Computed values

Na2BiInSe4 (P2/m) by GGA-PBEsol (remark: without LO-TO splitting) → top zone-centre optical mode 185 cm^-1
TaTiNb4Si4 (No. 83) by GGA-PBEsol → density of states N(E) averaged over approximately E_F ± 0.4 eV 0.517 states/eV per atom, shear modulus (VRH average) 130.5 GPa, polycrystalline Young's modulus (Hill) 322.2 GPa, highest phonon frequency at q = 0 for the cell used in the calculation 481.6 cm^-1, ΔE_mix vs. P4/mbm TiNb2Si2 and P4/mbm TaNb2Si2 -2.519 meV per atom, polycrystalline Poisson's ratio ν (Hill average) 0.235
AgAlO2 (No. 33), uniaxial [001] strain of +1.5% by HSE → computed smallest direct gap 2.620 eV
In2CN2O2 (No. 194) by SevenNet-l3i5 (machine-learned potential) → lowest ω_opt(Γ) (< 0 if imaginary) 25.17 cm^-1